Crystal; Space group; Functional; Remark; Result
hexagonal CuNaS; P-6m2; r2SCAN+rVV10 with independent particles and HSE06's gap, where absorption reaches 1 per μm; by direct transitions alone, 0.15 eV above the indirect gap; photon energy at α = 1 × 10⁴ cm⁻¹ 1.52 eV
tetragonal LiNaS; P4/nmm; DD-RSH-CAM; -; calculated band gap E_g 5.41 eV
monoclinic NbGaPb2O6; Cm; r2SCAN; -; volume per atom 12.9 A^3/atom
Rb2Sn2S5; Cmcm; r2SCAN+rVV10; -; "calculated density 3.18 g/cc; formation energy with respect to competing phases 47 meV/atom; cohesive energy 3.55 eV per atom"